DFT results

Calculations on Nb on Hf's site next to a vacancy of O in monoclinic HfO2 [P21/c] (on the O site with 3 Hf neighbours at a mean 2.08 Å, net spin 1 μB at charge -2 and 2 μB at charge -3, in a metastable form at charge -2) with DFT-r2SCAN (remark: the spin is unsure; the host also self-traps holes; such values missed their lab check) yield a PL band width W(0 K) for hole capture by the -3 state of 0.40 eV.